According to AMSET (on r2SCAN's bands), LiKO [No. 129] (wavelength: 193, thickness: 1000, diameter: 30, bias: 2, gap: HSE06, bands: semilocal) has an electron drift mobility in the photodiode of 27.3 cm2/V·s and a μ$_{h}$ (photodiode) of 3.5 cm2/V·s.